First-principles data

At the LDA+SOC level, a two-dimensional crystal of V2Se (P4/nmm, tetragonal) (1 layer thick) shows a density of states within about 0.2 eV of the Fermi level of 0.861 states/eV per atom.
According to r2SCAN, Ni7As2Te (I4/mmm) has a density of states within about 0.2 eV of the Fermi level of 0.672 states/eV per atom.
At the r2SCAN level, the Ag4CuIn(010) surface (Amm2, orthorhombic) (4.4 Å thick film) shows a density of states within about 0.2 eV of the Fermi level of 0.423 states/eV per atom.
At the HSE12 level, Mg4Pd5Cu (P4/mmm, tetragonal) shows a density of states within about 0.2 eV of the Fermi level of 0.213 states/eV per atom.
According to PBEsol, the (110) surface of HfZrAuAg (P4mm) (9.8 Å film) has a density of states within about 0.2 eV of the Fermi level of 0.729 states/eV per atom.
At the optB88-vdW level, the (110) surface of La2RhSn4 (Amm2) (8.1 Å film) shows a density of states within about 0.2 eV of the Fermi level of 0.692 states/eV per atom.
According to HSE06, a slab model of the (111) surface of Ir3Rh (t ≈ 9 Å, outermost Rh atoms replaced with Fe) (remark: doubtful) has a density of states within about 0.2 eV of the Fermi level of 0.754 states/eV per atom.
At the HSE06+D3(BJ) level, a two-dimensional crystal of ScHf3Te8 (C2/m, monoclinic) (2-layer-thick film) shows a density of states within about 0.2 eV of the Fermi level of 0.194 states/eV per atom.
At the HISS level, the (11-20) surface of Sc2InSe (R-3m) (3.6 Å film) shows a density of states within about 0.2 eV of the Fermi level of 0.511 states/eV per atom.
According to LDA, the Ti3Co2Ga3(10-10) surface (P-62m, hexagonal) (17.1 Å thick film) has a density of states within about 0.2 eV of the Fermi level of 0.701 states/eV per atom.
At the optB88-vdW level, TlFeSe2 (C2/m, monoclinic) (remark: not the ground state; doubtful) shows a density of states within about 0.2 eV of the Fermi level of 0.666 states/eV per atom.
At the mTASK level, RuRh2Pd (P4/mmm, tetragonal) shows a density of states within about 0.2 eV of the Fermi level of 1.034 states/eV per atom and a mean Fermi velocity of 4.911 10⁵ m/s.
At the HSE06 level, the (11-20) surface of YZr3C2S2 (P3m1) (3.4 Å film) shows a density of states within about 0.2 eV of the Fermi level of 0.326 states/eV per atom.
At the SCAN+rVV10 level, a slab model of the (001) surface of NiHfAs2 (~13 Å thick, indexed on the ordered crystal's axes, outermost As replaced by Bi) shows a density of states within about 0.2 eV of the Fermi level of 0.389 states/eV per atom.
At the PBEsol level, the Nb6Mo5Pt(001) surface (Immm, orthorhombic) (20.3 Å thick film) shows a density of states within about 0.2 eV of the Fermi level of 0.702 states/eV per atom.
At the PBEsol level, the EuC2(100) surface (I4/mmm, tetragonal) (5.7 Å thick film) shows a density of states within about 0.2 eV of the Fermi level of 1.867 states/eV per atom, a spin polarisation near the Fermi level of 91.62 % and a largest spin moment on one atom of 6.619 μB.
According to PBEsol+D3(BJ), the ordered Ba0.5Sr0.5Ge(010) surface (Pmc2_1, orthorhombic) (18.8 Å thick film) has a density of states within about 0.2 eV of the Fermi level of 0.611 states/eV per atom.
According to MVS, a slab model of the (111) surface of YbSn3 (≈11-Å-thick layer) has a density of states within about 0.2 eV of the Fermi level of 0.334 states/eV per atom.
According to HISS, the IrNiCuAl(110) surface (F-43m, cubic) (8.2 Å thick film) has a density of states within about 0.2 eV of the Fermi level of 0.342 states/eV per atom.
According to vdW-DF3-opt1, the Sc2Cu2Zn3(100) surface (C2/m, monoclinic) (4.2 Å thick film) has a density of states within about 0.2 eV of the Fermi level of 0.784 states/eV per atom.
At the PBEsol level, RhPtGe2 (Pmn2_1, orthorhombic) shows a density of states within about 0.2 eV of the Fermi level of 0.185 states/eV per atom, a shear modulus (Hill average) of 77.96 GPa, a Young's modulus (Hill average) of 204.0 GPa, a Poisson's ratio (Hill average) of 0.308, a longitudinal speed of sound in a polycrystal of 4.868 km/s and a transverse speed of sound in a polycrystal of 2.562 km/s.
According to PBEsol, the ScCo4Sn2Ge4(001) surface (I-42m, tetragonal) (4.1 Å thick film) has a density of states within about 0.2 eV of the Fermi level of 0.709 states/eV per atom.
At the PBEsol level, a (0001) film of Al (about 14 Å thick, with Ti for the outermost Al) shows a density of states within about 0.2 eV of the Fermi level of 0.951 states/eV per atom, a spin polarisation near the Fermi level of 8.14 % and a largest spin moment on one atom of 0.531 μB.
According to HSE06, the (010) surface of Ba2SrPd (Immm) (6.1 Å film) has a density of states within about 0.2 eV of the Fermi level of 0.801 states/eV per atom.
According to HSE06, the (10-10) surface of BaRh2In (P63/mmc) (8.0 Å film) has a density of states within about 0.2 eV of the Fermi level of 0.501 states/eV per atom.
At the r2SCAN level, the Ti2TaMn3(110) surface (P4/mmm, tetragonal) (8.4 Å thick film) (remark: doubtful) shows a density of states within about 0.2 eV of the Fermi level of 1.201 states/eV per atom.
At the HSE06 level, the TaPt5(100) surface (C2/m, monoclinic) (12.6 Å thick film) shows a density of states within about 0.2 eV of the Fermi level of 0.526 states/eV per atom.
According to r2SCAN, the LuNiAl2(001) surface (Cmcm, orthorhombic) (10.2 Å thick film) has a density of states within about 0.2 eV of the Fermi level of 0.523 states/eV per atom.
According to r2SCAN, the Ru2Co3Ni2(010) surface (Cm, monoclinic) (3.6 Å thick film) has a density of states within about 0.2 eV of the Fermi level of 0.920 states/eV per atom, a spin polarisation near the Fermi level of -56.40 % and a largest spin moment on one atom of 2.146 μB.
According to PBEsol, the (110) surface of Pt5In2 (Cccm) (11.9 Å film) has a density of states within about 0.2 eV of the Fermi level of 0.561 states/eV per atom.
According to r2SCAN, Sc3SnO (P4/mbm) has a density of states within about 0.2 eV of the Fermi level of 0.690 states/eV per atom.
According to LDA, the Fe5Sn(10-10) surface (P-3m1, trigonal) (10.6 Å thick film) has a density of states within about 0.2 eV of the Fermi level of 0.938 states/eV per atom, a spin polarisation near the Fermi level of -36.42 % and a largest spin moment on one atom of 2.488 μB.